[DFT-r2SCAN] Ga-Zn-O in the amorphous phase (Ga:Zn at. ratio 5:1), Ga atom (bonded to 4 O; 3.08 Å from the defect) at an O vacancy holding two H (charge +2; as one H on metal and a hydroxyl; the missing O was bonded to 3 Ga; nearest metals Ga at 1.9 Å, Ga at 2.0 Å, Ga at 2.1 Å, Zn at 3.0 Å and Ga at 3.1 Å) (remark: not checked against measurements; a learned potential made the glass; without the cell's charged background, about 0.2 eV higher per unit of positive charge; with the core hole its sign may differ): initial-state contribution to the Ga 1s binding energy shift from the average over Ga atoms in the defect-free film = 0.23 eV, initial-state ΔBE(Ga 1s) vs. the same atom without the defect = 0.08 eV
[DFT-r2SCAN] non-crystalline In–Ga–Zn oxide with [In]:[Ga]:[Zn] = 1:4:1, Ga atom (bonded to 5 O; 3.74 Å from the defect) at interstitial H (charge -1; as H on metal; nearest metals Zn at 1.8 Å, In at 1.9 Å, Ga at 2.9 Å, Zn at 2.9 Å and In at 3.1 Å) (remark: not checked against measurements; a learned potential made the glass; usually not the lowest form at this charge; without the cell's charged background, about 0.2 eV higher per unit of positive charge; with the core hole its sign may differ): initial-state contribution to the Ga 1s binding energy shift from the average over Ga atoms in the defect-free film = 0.03 eV, initial-state ΔBE(Ga 1s) vs. the same atom without the defect = -0.04 eV
[DFT-r2SCAN] Ga-Zn-O in the amorphous phase (Ga:Zn at. ratio 2:1), Ga atom (neighbours O at 1.78, 1.85, 1.86 and 1.90 Å; nearest metal Ga at 2.85 Å), pristine, quenched model 7 (remark: not checked against measurements; a learned potential made the glass): initial-state contribution to the Ga 1s binding energy shift from the average over Ga atoms in the defect-free film = -0.04 eV